Calculated properties

## In2GaAlO6 in P-6m2, Cd-on-Ga substitution, substituted fraction x = 1/4
DFT-r2SCAN results
net spin magnetization integrated over the cell: 1 μB
maximum local spin moment: 0.193 μB

## ordered In0.5Ga0.5S in P-6m2, P-on-S substitution (next to 3 Ga), 6.25% P doping
DFT-PBE results
remark: doubtful: the moment doesn't fit the electron count, so bands are partly filled on this k-mesh
net spin magnetization integrated over the cell: 0.562 μB
maximum local spin moment: 0.084 μB

## Al5PAs4 in R3m, Ge substituting for P, 1 in 4
DFT-PBE results
remark: doubtful
net spin magnetization integrated over the cell: 0.487 μB
maximum local spin moment: 0.067 μB

## ordered Ge1.5Si1.5N4 in P-6, In-on-Si substitution, substituted fraction x = 1/6
DFT-PBEsol results
remark: doubtful
net spin magnetization integrated over the cell: 0.296 μB
maximum local spin moment: 0.092 μB

## GeSi3O8 in P2/m, neutral Si vacancy (site 1 of 2), 48-atom cell
DFT-r2SCAN results
remark: doubtful: the moment doesn't fit the electron count, so bands are partly filled on this k-mesh
net spin magnetization integrated over the cell: 3.776 μB
maximum local spin moment: 0.419 μB

## t-BaSnF4, Bi-on-Sn substitution, substituted fraction x = 1/4
PBE+D3 results
remark: doubtful
net spin magnetization integrated over the cell: 0.333 μB
maximum local spin moment: 0.265 μB

## Li2TaSbO6 in R3, neutral Sb vacancy, 40-site supercell
DFT (LDA) results
net spin magnetization integrated over the cell: 4.999 μB
maximum local spin moment: 0.585 μB

## cotunnite-type CaH2 in Pnma, La substituting for Ca, 1 in 8
PBE+D3(BJ) results
remark: doubtful
net spin magnetization integrated over the cell: 0.454 μB
maximum local spin moment: 0.124 μB

## AlN, neutral Al vacancy, 36-site supercell
r2SCAN+D3(BJ) results
remark: doubtful
net spin magnetization integrated over the cell: 3 μB

## ordered Ge0.5Si2.5N4 in I-4, B-on-Si substitution (site 2 of 2), substituted fraction x = 1/10
PBE+D3(BJ) results
net spin magnetization integrated over the cell: 0.993 μB
maximum local spin moment: 0.037 μB

## AlP in I-4m2, Si-on-P substitution, -0.8% biaxial strain in the (001) plane, 1/27 doping
DFT-PBEsol results
remark: doubtful: the moment doesn't fit the electron count, so bands are partly filled on this k-mesh
net spin magnetization integrated over the cell: 0.500 μB
maximum local spin moment: 0.068 μB

## ScInSi2O7 in C2, neutral Si vacancy, 33-site supercell
DFT-PBE results
net spin magnetization integrated over the cell: 4 μB
maximum local spin moment: 0.719 μB

## LiAuS in Fddd, Cd substituting for Li, 1 in 8
PBE+D3 results
remark: doubtful: the moment doesn't fit the electron count, so bands are partly filled on this k-mesh
net spin magnetization integrated over the cell: 0.556 μB
maximum local spin moment: 0.078 μB

## BaSrTi2O6 in P4mm, N-on-O substitution (site 4 of 4), 16.7% N doping
DFT-PBEsol results
net spin magnetization integrated over the cell: 1 μB
maximum local spin moment: 0.471 μB

## half-Heusler TaFeSb, neutral Fe antisite on the Sb site, 24-site supercell
DFT-r2SCAN results
net spin magnetization integrated over the cell: 3.007 μB
maximum local spin moment: 3.056 μB

## InAlAsP in P3m1, Sn-on-As substitution, substituted fraction x = 1/9
DFT-HSE06 results
remark: doubtful
net spin magnetization integrated over the cell: 1 μB